First-principles data

formula; system; theory; remark; result
gallium zinc oxide (amorphous, 5 Ga per 1 Zn); "O atom (bonded to 3 Ga; 2.89 Å from the defect) at interstitial H (charge +1; as a hydroxyl; nearest metals Ga at 2.4 Å, Ga at 2.4 Å, Ga at 2.8 Å, Zn at 2.9 Å and Ga at 3.0 Å)"; DFT (r2SCAN); "such values missed their lab check; a learned potential made the glass"; "oxygen-17 quadrupolar coupling C_Q 6.14 MHz; quadrupolar asymmetry parameter η_Q 0.22"
In-Ga-Zn oxide (amorphous, 1:1:2 metal atomic ratio); "O atom (bonded to 1 In, 1 Ga and 1 Zn; 3.14 Å from the defect) at interstitial H (charge +1; as a hydroxyl; nearest metals Ga at 2.5 Å, In at 2.7 Å, Zn at 2.7 Å, Zn at 2.7 Å and Zn at 2.9 Å)"; HSE06 on r2SCAN geometries; "such values missed their lab check; a learned potential made the glass"; oxygen-17 quadrupolar coupling C_Q 5.34 MHz
gallium zinc oxide (amorphous, 1 Ga per 1 Zn); "O atom (bonded to 2 Ga and 1 Zn; 3.20 Å from the defect) at an O vacancy (charge 0; the missing O was bonded to 1 Ga and 2 Zn; nearest metals Ga at 1.5 Å, Zn at 1.6 Å, Zn at 1.8 Å, Zn at 2.9 Å and Zn at 3.8 Å)"; HSE06 on r2SCAN geometries; "such values missed their lab check; a learned potential made the glass"; oxygen-17 quadrupolar coupling C_Q 5.26 MHz
indium gallium oxide (amorphous, 2 In per 1 Ga); "O atom (bonded to 2 In and 1 Ga; to 3 In and 1 Ga without the defect; 3.06 Å from the defect) at an O vacancy with one H 2.6 Å away (charge -1; as H on metal; the missing O was bonded to 2 In and 1 Ga; the metals nearest to the vacant site are In at 1.4 Å, In at 1.9 Å, Ga at 2.2 Å, In at 3.4 Å and In at 3.4 Å)"; DFT (r2SCAN); "such values missed their lab check; a learned potential made the glass; metals trap two of the electrons, and in HSE06 such forms are almost never as stable as charge +1; the sign means little, as η is near 1"; "oxygen-17 quadrupolar coupling C_Q 4.74 MHz; quadrupolar asymmetry parameter η_Q 0.98"
In-Ga-Zn oxide (amorphous, 1:1:4 metal atomic ratio); "O atom (bonded to 2 Ga and 2 Zn; to 2 Ga and 1 Zn without the defect; 3.18 Å from the defect) at an O vacancy (charge 0; the missing O was bonded to 4 Zn; nearest metals Zn at 1.6 Å, Zn at 1.7 Å, Zn at 1.8 Å, Zn at 1.8 Å and Ga at 3.5 Å)"; LAK on r2SCAN geometries; "such values missed their lab check; a learned potential made the glass"; oxygen-17 quadrupolar coupling C_Q 4.03 MHz
In-Ga-Zn oxide (amorphous, 1:3:6 metal atomic ratio); "O atom (bonded to 1 In, 1 Ga and 2 Zn; 3.31 Å from the defect) at an O vacancy holding one H (charge +1; as H on metal; the missing O was bonded to 4 Zn; nearest metals Zn at 1.8 Å, Zn at 2.1 Å, Zn at 2.7 Å, Zn at 2.8 Å and Ga at 3.5 Å)"; HSE06 on r2SCAN geometries; "such values missed their lab check; a learned potential made the glass"; oxygen-17 quadrupolar coupling C_Q -3.76 MHz
gallium zinc oxide (amorphous, 2 Ga per 1 Zn); "O atom (bonded to 2 Ga and 2 Zn; 3.77 Å from the defect) at interstitial H (charge +1; as a hydroxyl; nearest metals Ga at 2.3 Å, Ga at 2.6 Å, Ga at 2.7 Å, Ga at 3.1 Å and Ga at 3.3 Å)"; LAK on r2SCAN geometries; "such values missed their lab check; a learned potential made the glass; includes a lasting rearrangement of the glass"; oxygen-17 quadrupolar coupling C_Q 3.46 MHz
indium gallium oxide (amorphous, 1 In per 5 Ga); O atom (bonded to 1 In and 2 Ga at 1.82 to 2.08 Å) (the higher in coupling of 2 such), defect-free, melt-quenched sample 5; r2SCAN with semicore states; "such values missed their lab check; a learned potential made the glass"; oxygen-17 quadrupolar coupling C_Q 5.30 MHz
indium gallium oxide (amorphous, 1 In per 1 Ga); "O atom (bonded to 1 In and 2 Ga; 3.27 Å from the defect) at an O vacancy (charge +2; the missing O was bonded to 2 In and 1 Ga; nearest metals In at 2.1 Å, In at 2.7 Å, Ga at 3.0 Å, Ga at 3.0 Å and Ga at 3.2 Å)"; HSE06 on r2SCAN geometries; "such values missed their lab check; a learned potential made the glass; includes a lasting rearrangement of the glass"; oxygen-17 quadrupolar coupling C_Q 6.55 MHz
indium zinc oxide (amorphous, 1 In per 2 Zn); O atom (bonded to 1 In and 3 Zn at 2.05 to 2.16 Å), defect-free, melt-quenched sample 6; LAK on r2SCAN geometries; "such values missed their lab check; a learned potential made the glass"; oxygen-17 quadrupolar coupling C_Q 5.36 MHz
In-Ga-Zn oxide (amorphous, 1:2:1 metal atomic ratio); "O atom (bonded to 1 In, 1 Ga and 2 Zn; 2.36 Å from the defect) at an O vacancy holding one H (charge -1; as H on metal; the missing O was bonded to 1 In, 1 Ga and 1 Zn; nearest metals Ga at 1.6 Å, Zn at 1.7 Å, In at 2.5 Å, Zn at 3.2 Å and Ga at 3.2 Å)"; LAK on r2SCAN geometries; "such values missed their lab check; a learned potential made the glass; metals trap two of the electrons, and in HSE06 such forms are almost never as stable as charge +1; the sign means little, as η is near 1"; oxygen-17 quadrupolar coupling C_Q -1.71 MHz
In-Ga-Zn oxide (amorphous, 2:3:1 metal atomic ratio); "O atom (bonded to 2 In, 1 Ga and 1 Zn; 3.13 Å from the defect) at an O vacancy (charge +2; the missing O was bonded to 1 In and 2 Ga; nearest metals Ga at 1.9 Å, In at 2.0 Å, Ga at 2.2 Å, In at 2.9 Å and Ga at 3.6 Å)"; HSE06 on r2SCAN geometries; "such values missed their lab check; a learned potential made the glass; includes a lasting rearrangement of the glass"; oxygen-17 quadrupolar coupling C_Q 3.19 MHz